First-principles data

## Al1 Ga2 In1 O6 (space group R3, no. 146)
MACE-MPA-0 (machine-learned potential) results
elastic constant C44: 72.32 GPa
ν (Hill average): 0.307
longitudinal wave velocity of the polycrystalline aggregate: 7.014 km s⁻¹
aggregate shear-wave velocity V_S: 3.704 km s⁻¹
θ_D from elastic constants: 564.8 K

## S1 Se1 Te1 Zn3 (space group P3m1, no. 156)
Stillinger-Weber (force field) results
elastic constant C44: 28.16 GPa
ν (Hill average): 0.331
longitudinal wave velocity of the polycrystalline aggregate: 5.277 km s⁻¹
aggregate shear-wave velocity V_S: 2.652 km s⁻¹
θ_D from elastic constants: 307.8 K

## ordered Hf0.5Zr0.5Se2 (space group I-4m2, no. 119)
DFT-PBE results
remark: doubtful
elastic constant C44: 22.08 GPa
ν (Hill average): 0.211
longitudinal wave velocity of the polycrystalline aggregate: 3.684 km s⁻¹
aggregate shear-wave velocity V_S: 2.231 km s⁻¹
θ_D from elastic constants: 245.6 K

## TiSiC2 (space group P3m1)
SevenNet-0 (machine-learned potential) results
elastic constant C44: 33.83 GPa
ν (Hill average): 0.370
longitudinal wave velocity of the polycrystalline aggregate: 8.862 km s⁻¹
aggregate shear-wave velocity V_S: 4.019 km s⁻¹
θ_D from elastic constants: 594.6 K

## ordered SnS0.5Se0.5 (space group P4/mmm, no. 123)
DFT (LDA) results
elastic constant C44: 16.13 GPa

## ordered WSe1.25Te0.75 (space group P3m1, no. 156)
PET-OMAD-S+D3(BJ) (machine-learned potential) results
elastic constant C44: 21.56 GPa
ν (Hill average): 0.238

## B5P3As2 (space group R3m)
MACE-MPA-0 (machine-learned potential) results
elastic constant C44: 83.49 GPa
ν (Hill average): 0.266
Vickers hardness predicted by an empirical model: 14.08 GPa
longitudinal wave velocity of the polycrystalline aggregate: 8.639 km s⁻¹
aggregate shear-wave velocity V_S: 4.875 km s⁻¹
θ_D from elastic constants: 694.6 K

## Ag
DFT (LDA) results
elastic constant C44: 58.81 GPa
expt.: C44 = 46.1 GPa (fcc, 298 K)

## ordered InTe0.5Se0.5 (space group R3m, no. 160)
MACE-MPA-0+D3(BJ) (machine-learned potential) results
elastic constant C44: 7.55 GPa
ν (Hill average): 0.294

## ordered MgS0.8Se0.2 (space group R3m, no. 160)
MACE-MPA-0 (machine-learned potential) results
elastic constant C44: 15.70 GPa
ν (Hill average): 0.347
longitudinal wave velocity of the polycrystalline aggregate: 5.903 km s⁻¹
aggregate shear-wave velocity V_S: 2.857 km s⁻¹
θ_D from elastic constants: 331.2 K

## Ge2 Hf1 O8 Zr1 (space group I-4, no. 82)
SevenNet-0 (machine-learned potential) results
elastic constant C44: 66.23 GPa
ν (Hill average): 0.331
longitudinal wave velocity of the polycrystalline aggregate: 6.689 km s⁻¹
aggregate shear-wave velocity V_S: 3.365 km s⁻¹
θ_D from elastic constants: 510.1 K

## ordered Sc0.75In0.25N (space group P4/mmm, no. 123)
SevenNet-0 (machine-learned potential) results
elastic constant C44: 105.4 GPa
ν (Hill average): 0.273
longitudinal wave velocity of the polycrystalline aggregate: 7.906 km s⁻¹
aggregate shear-wave velocity V_S: 4.418 km s⁻¹
θ_D from elastic constants: 642.9 K